Simulation summary

- CrTaSe₄ (chromium tantalum selenide), atomically thin sheet, +0.8% uniaxial strain along the shortest lattice vector: MACE-MPA-0 (machine-learned potential) E_strain 0.418 meV/atom, σ_2D (uniaxial, tensile positive) 0.464 N/m
- KScTi₂O₆ (potassium scandium titanium oxide) (I-42m, No. 121): SevenNet-0 (machine-learned potential) V/N 11.3 Å^3/atom
- calcite-type ferrous carbonate, +2% biaxial strain in (11-20), no Poisson relaxation: GGA-PBEsol N(E) within ~0.2 eV of E_F 0.893 states/eV per atom, electron spin polarization in an energy window around E_F -100 %, highest spin magnetic moment among all atomic sites 3.389 Bohr magnetons, E_strain 5.901 meV/atom, average in-plane normal stress (+ tensile, − compressive) 4.689 GPa [lab value: unstrained FeCO3 (calcite type, R-3c): ordered moment 5 μB (for Fe, neutron diffraction)]
- ScB4As5 (R3m): GGA-PBEsol N(E) within ~0.2 eV of E_F 0.399 states/eV per atom
- Ce₂STe (P4/mmm, No. 123): RPBE+D3 (remark: doubtful: it includes the strain energy of another functional's geometry) ΔE_f -1.54 eV atom⁻¹
- GePbSi₁₄ (P-42m, No. 111): GGA-PBE ρ_calc 3.229 g/cm^3, mean nearest-neighbor separation 2.397 Å, cell length a 5.573 Å, unit-cell edge length c 11.15 Å, mean bond length between the Pb site and its 4 nearest neighbours 2.599 Å
- Ta₂VN₃ (tantalum vanadium nitride) (P3, No. 143), with the lattice vectors of Ta₂NbN₃: r²SCAN calculated E_gap 0.00 eV
- Rb3BrI2 (P-3m1): WC CBM effective mass 0.34 m0